Simulation summary

We ran TASK on an O vacancy plus H close to the interface between monoclinic-phase HfO2(001) and amorphous SiO2 (0.6 Å into the amorphous SiO2 from interface 1) (remark: one site in one model; a metastable level in HSE06; the same calculation in HSE06 missed its lab check) and found that its (+1/0) charge transition level above the VBM of monoclinic HfO2 is 4.78 eV.